Calculated properties

formula; space group; theory; theoretical energy difference ΔEg between the smallest direct and fundamental band gaps in TASK [eV]
Rb3K3NaMg7H8F13; Pmm2; TASK; 0.64
CuGaAl4Se8; P-42m; TASK; 0.06
Cu2Ga2SeS3; C2; TASK; 0.00
GeAsSe; Pnna; TASK; 0.12
Zn4BeO5; I-4; TASK; 0.00
CdZnSiTe4; I-4; TASK; 0.07
ZnIn3S4; R-3m; TASK; 0.00
ordered W0.5Mo0.5S2; Pmma; TASK; 0.65
LiAlH4; Cmmm; TASK; 1.45
InSiAsS; R3m; TASK; 0.48
Li2In4AlAs3Se4; C2; TASK; 0.00
SrSc2O4; Cmcm; TASK; 0.08
ZnBe5O6; P31m; TASK; 0.06
BaIn2O3; P6322; TASK; 0.00
MgBe2P2; P-3m1; TASK; 1.73
Mg6P3N; Ia-3; TASK; 0.20
Cd3In2Si2P4S4; P-4; TASK; 0.00